- Sn2Si3 in Cm, #8, -1% equibiaxial strain in (001): DFT-PBEsol longest Sn bond length in the first coordination shell 2.793 Å, out-of-plane strain ε⊥ for the (001) orientation 0.802 %
- In2CTe in R3m, #160, -2% equibiaxial strain in (0001): DFT-PBE (remark: without LO-TO splitting) highest-frequency Γ mode without LO–TO splitting 475 1/cm